| Crystal | Symmetry | Case | Method | Result |
|---|---|---|---|---|
| rhombohedral Pt₃PdS₈ | R3̄m, no. 166 | - | r2SCAN+D3(BJ) | E_f -0.45 eV per atom |
| rhombohedral BaAl₂ZrO₆ | R3̄, no. 148 | - | HSE06+BSE | ground-state direct-exciton binding energy 0.812 eV; E_X (lowest bright state) 4.789 eV; E_onset (α = 10 μm⁻¹) 4.757 eV; reflectance at 589 nm 9.723 %; n(589 nm) 1.906 |
| GePtO4 | I41md | - | GGA-PBEsol | wavenumber of the lowest-lying optical phonon at the Brillouin zone centre (negative if imaginary) -36.79 cm-1 |
| tetragonal TiCdMg₂ | P4/mmm, no. 123 | - | BEEF-vdW | average volume per atom 20.2 A^3/atom |
| Ba3ScAlO6 | Cmmm | - | r²SCAN | hole conductivity effective mass (directional harmonic mean) 1.329 mₑ; energy difference ΔE with respect to the Cmcm ordered configuration 2.462 meV/atom |
| rhombohedral In₂Al₂P₃Sb | R3m, no. 160 | - | OFR2 | density of states within about 0.2 eV of the Fermi energy 0.055 states/eV per atom |
| hexagonal LiAgGe₂ | P6̄m2, no. 187 | - | GGA-PBEsol | wavenumber of the lowest-lying optical phonon at the Brillouin zone centre (negative if imaginary) -26.45 cm-1 |
| hexagonal BaNi₂Ge | P6₃/mmc, no. 194 | - | r²SCAN | density of states within about 0.2 eV of the Fermi energy 0.730 states/eV per atom |
| tetragonal PdAgZnAl | P4/nmm, no. 129 | - | r²SCAN | density of states within about 0.4 eV of the Fermi energy 0.250 states/eV per atom |
| monoclinic Cs₂TiF₂Br₄ | C2/m, no. 12 | - | MN15-L | calculated direct gap E_g,dir 2.195 eV |
| orthorhombic V₂Pt₃ | Cmcm, no. 63 | - | AM05 | calculated VBM–CBM gap 0.00 eV |
| monoclinic TiVSn₂S₈ | P2/m, no. 10 | -1% biaxial strain in the (001) plane | rev-vdW-DF2 | average volume per atom 20.2 A^3/atom |